First-principles data

* rock-salt InN (Fm-3m), on the lattice of HfN: PET-MAD-S 1.6 (machine-learned potential) bulk modulus 277 GPa; vs lab value: InN (rock-salt, Fm-3m): bulk modulus 163 GPa (high-pressure phase, zero-pressure value, energy-dispersive XRD)
* Ge3Si3N8 (C2), +3.6% [100] uniaxial strain: DFT-PBE uniaxial stress, positive in tension 11.95 GPa